| Formula | Case | Functional | Remark | Result |
|---|---|---|---|---|
| initially bare cubic TaN(100), then modified (N replaced by 3 Cl: 5.2 per nm²) | recoil ejection of Cl from the surface, outermost Cl atom with 4 Cl-Ta bonds to the surface, recoil along the outward surface normal, 0.77 nm² cell, 0 K | r2SCAN molecular dynamics | not checked against measurements; the fragment may still share charge with the slab where its flight was stopped | outward kinetic energy left to the Cl once it has escaped (estimated after a recoil of 5.059 eV) 0.16 eV |
| initially clean Mo(110) with 7.2 Cl atoms added per nm² | recoil ejection of Cl from the surface, outermost Cl atom with 3 Cl-Mo bonds to the surface, recoil along the outward surface normal, 0.84 nm² cell, 0 K | r2SCAN molecular dynamics | not checked against measurements; the fragment may still share charge with the slab where its flight was stopped | outward kinetic energy left to the Cl once it has escaped (estimated after a recoil of 4.51 eV) 0.17 eV |
| reconstructed OH-terminated amorphous Al2O3 surface with 3.6 HCl/nm² added | recoil ejection of Cl from the surface, kick along the outward normal to the Cl atom, which has no covalent bonds to the surface and is outermost, 1.11 nm² cell at 0 K | r2SCAN molecular dynamics | not checked against measurements; a learned potential made the glass | outward kinetic energy left to the Cl once it has escaped (estimated after a recoil of 6.957 eV) 0.37 eV; outward kinetic energy left to the Cl once it has escaped (estimated after a recoil of 7.98 eV) 1.51 eV |